DFT results

compound	method	forward activation barrier from the adsorbed reactant [eV]
Ru(C₂H₄)F₄(a) → RuF₄(a) + C₂H₄(a) on the ruthenium (0001) surface	RPBE//rev-vdW-DF2	0.92